## amorphous gallium zinc oxide with an atomic Ga:Zn ratio of 5:1, Ga atom (bonded to 4 O at 1.83 to 1.85 Å) (the lower in coupling of 2 such), pristine, quenched model 6
HSE06 on r2SCAN geometries results
remark: such values missed their lab check; a learned potential made the glass; the sign means little, as η is near 1
⁷¹Ga quadrupolar coupling constant C_Q: -13.4 MHz

## amorphous indium gallium oxide with an atomic In:Ga ratio of 2:1, Ga atom (neighbours O at 1.85, 1.87 and 1.87 Å; H at 1.58 Å; nearest metal Ga at 2.88 Å; 1.58 Å from the defect) at interstitial H (charge -1; as H on metal; nearest metals Ga at 1.6 Å, In at 2.3 Å, In at 2.9 Å, In at 3.5 Å and In at 3.6 Å)
r2SCAN results
remark: such values missed their lab check; a learned potential made the glass; usually not the lowest form at this charge; includes a lasting rearrangement of the glass
⁷¹Ga quadrupolar coupling constant C_Q: -22.6 MHz
EFG tensor asymmetry: 0.52

## non-crystalline InGaZnO4 formed by cooling at 3 kelvin per picosecond, Ga atom (bonded to 4 O at 1.81 to 1.88 Å) (the highest in coupling of 3 such), pristine, quenched model 6
r2SCAN results
remark: such values missed their lab check; a learned potential made the glass
⁷¹Ga quadrupolar coupling constant C_Q: 16.6 MHz
EFG tensor asymmetry: 0.69

## amorphous indium gallium oxide with an atomic In:Ga ratio of 1:5, Ga atom (bonded to 4 O; 2.72 Å from the defect) at an O vacancy (charge +2; the missing O was bonded to 2 Ga; nearest metals Ga at 2.7 Å, Ga at 2.7 Å, Ga at 2.9 Å, Ga at 2.9 Å and Ga at 3.4 Å)
LAK on r2SCAN geometries results
remark: such values missed their lab check; a learned potential made the glass; includes a lasting rearrangement of the glass
⁷¹Ga quadrupolar coupling constant C_Q: 27.2 MHz

## Ga2O3 in the amorphous state, Ga atom (bonded to 5 O; 2.59 Å from the defect) at interstitial H (charge -1; as a hydroxyl; nearest metals Ga at 2.4 Å, Ga at 2.4 Å, Ga at 2.6 Å, Ga at 2.6 Å and Ga at 2.6 Å)
LAK on r2SCAN geometries results
remark: such values missed their lab check; a learned potential made the glass; metals trap two of the electrons; includes a lasting rearrangement of the glass
⁷¹Ga quadrupolar coupling constant C_Q: 14.9 MHz

## amorphous In-Ga-Zn oxide (In:Ga:Zn = 2:3:1), Ga atom (with a share of the trapped electrons; neighbours O at 1.85, 1.90 and 1.93 Å; nearest metal Ga at 2.44 Å; 1.69 Å from the defect) at an O vacancy (charge 0; the missing O was bonded to 1 In and 2 Ga; nearest metals Ga at 1.7 Å, Ga at 1.8 Å, In at 2.6 Å, In at 3.2 Å and Zn at 3.5 Å)
r2SCAN results
remark: such values missed their lab check; a learned potential made the glass
⁷¹Ga quadrupolar coupling constant C_Q: -13.2 MHz
EFG tensor asymmetry: 0.85

## a-InGaZnO (In:Ga:Zn = 1:3:2), Ga atom (bonded to 4 O at 1.82 to 1.86 Å) (the 3rd highest in coupling of 3 such), pristine, quenched model 8
r2SCAN results
remark: such values missed their lab check; a learned potential made the glass
⁷¹Ga quadrupolar coupling constant C_Q: -8.9 MHz
EFG tensor asymmetry: 0.30

## a-InGaZnO (In:Ga:Zn = 1:4:1), Ga atom (bonded to 5 O; 1.97 Å from the defect) at an O vacancy (charge +2; the missing O was bonded to 1 In, 1 Ga and 1 Zn; nearest metals Ga at 2.0 Å, Zn at 2.3 Å, In at 2.8 Å, Ga at 3.1 Å and Zn at 3.1 Å)
r2SCAN results
remark: such values missed their lab check; a learned potential made the glass; includes a lasting rearrangement of the glass
⁷¹Ga quadrupolar coupling constant C_Q: 21.8 MHz
EFG tensor asymmetry: 0.39

## a-InGaZnO (In:Ga:Zn = 3:1:1), Ga atom (bonded to 5 O; 3.49 Å from the defect) at an O vacancy with one H 3.6 Å away (charge -1; as H on metal; the missing O was bonded to 2 In and 1 Zn; the metals nearest to the vacant site are In at 1.6 Å, In at 2.1 Å, In at 2.2 Å, Zn at 2.6 Å and Zn at 3.1 Å)
LAK on r2SCAN geometries results
remark: such values missed their lab check; a learned potential made the glass; it may ionize in a larger cell; metals trap two of the electrons, and in HSE06 such forms are almost never as stable as charge +1; the sign means little, as η is near 1
⁷¹Ga quadrupolar coupling constant C_Q: 22.8 MHz

## amorphous indium gallium oxide with an atomic In:Ga ratio of 1:1, Ga atom (bonded to 4 O at 1.82 to 1.86 Å), pristine, quenched model 8
r2SCAN results
remark: such values missed their lab check; a learned potential made the glass
⁷¹Ga quadrupolar coupling constant C_Q: 16.5 MHz
EFG tensor asymmetry: 0.31

## a-InGaZnO (In:Ga:Zn = 1:3:6), Ga atom (bonded to 4 O; 3.05 Å from the defect) at an O vacancy (charge 0; the missing O was bonded to 1 Ga and 3 Zn; nearest metals Zn at 1.5 Å, Ga at 2.2 Å, Zn at 2.4 Å, Zn at 2.6 Å and Ga at 3.1 Å)
r2SCAN results
remark: such values missed their lab check; a learned potential made the glass; it may ionize in a larger cell
⁷¹Ga quadrupolar coupling constant C_Q: -16.0 MHz
EFG tensor asymmetry: 0.83

## amorphous indium gallium oxide with an atomic In:Ga ratio of 1:2, Ga atom (bonded to 4 O; to 5 O without the defect; 2.34 Å from the defect) at an O vacancy holding one H (charge -1; as H on metal; the missing O was bonded to 2 In and 2 Ga; nearest metals In at 1.8 Å, Ga at 2.0 Å, In at 2.1 Å, Ga at 2.5 Å and Ga at 3.7 Å)
r2SCAN results
remark: such values missed their lab check; a learned potential made the glass; metals trap two of the electrons, and in HSE06 such forms are almost never as stable as charge +1
⁷¹Ga quadrupolar coupling constant C_Q: 21.6 MHz
EFG tensor asymmetry: 0.34

## amorphous gallium zinc oxide with an atomic Ga:Zn ratio of 2:1, Ga atom (bonded to 4 O; 3.51 Å from the defect) at interstitial H (charge -1; as a hydroxyl; nearest metals Zn at 2.3 Å, Ga at 2.5 Å, Ga at 3.1 Å, Zn at 3.4 Å and Ga at 3.4 Å)
r2SCAN results
remark: such values missed their lab check; a learned potential made the glass; metals trap two of the electrons
⁷¹Ga quadrupolar coupling constant C_Q: 16.5 MHz
EFG tensor asymmetry: 0.59

## a-InGaZnO (In:Ga:Zn = 3:2:1), Ga atom (bonded to 4 O at 1.84 to 1.86 Å), pristine, quenched model 4
HSE06 on r2SCAN geometries results
remark: such values missed their lab check; a learned potential made the glass
⁷¹Ga quadrupolar coupling constant C_Q: -11.2 MHz

## a-InGaZnO (In:Ga:Zn = 2:1:3), Ga atom (bonded to 5 O; 3.60 Å from the defect) at an O vacancy (charge 0; the missing O was bonded to 2 In and 1 Zn; nearest metals In at 2.0 Å, Zn at 2.3 Å, In at 2.6 Å, Zn at 2.6 Å and In at 3.0 Å)
r2SCAN results
remark: such values missed their lab check; a learned potential made the glass; it may ionize in a larger cell
⁷¹Ga quadrupolar coupling constant C_Q: -12.4 MHz
EFG tensor asymmetry: 0.42

## amorphous gallium zinc oxide with an atomic Ga:Zn ratio of 1:1, Ga atom (bonded to 4 O; 3.18 Å from the defect) at an O vacancy holding one H (charge -1; as H on metal; the missing O was bonded to 1 Ga and 3 Zn; nearest metals Zn at 1.7 Å, Zn at 1.9 Å, Ga at 2.2 Å, Zn at 2.6 Å and Ga at 3.2 Å)
r2SCAN results
remark: such values missed their lab check; a learned potential made the glass; metals trap two of the electrons
⁷¹Ga quadrupolar coupling constant C_Q: 8.0 MHz
EFG tensor asymmetry: 0.79

## amorphous gallium zinc oxide with an atomic Ga:Zn ratio of 1:2, Ga atom (bonded to 4 O at 1.84 to 1.91 Å), pristine, quenched model 5
r2SCAN results
remark: such values missed their lab check; a learned potential made the glass; the sign means little, as η is near 1
⁷¹Ga quadrupolar coupling constant C_Q: 15.2 MHz
EFG tensor asymmetry: 0.97